r²SCAN+rVV10 gives a LaOS(111) (Cmce)/AgBr(100) (Fm-3m) stack, lattice match 2 a work of separation of 0.946 J/m², a shortest distance across of 2.30 Å and an interface dipole of -1.87 eV.
r²SCAN+rVV10 with HSE06 band edges predicts that Pnma TiSi(001) on I41/a BaMoO4(112), fit 2 (remark: this method failed a lab check: a barrier's change between two metals on one substrate) has an electron barrier of 0.827 eV and a hole barrier of 4.70 eV.